Compound  Space group  Theory  Mean atomic volume [Å3/atom]
HgZn<sub>3</sub>O<sub>4</sub>  No. 5  r2SCAN+rVV10  13.2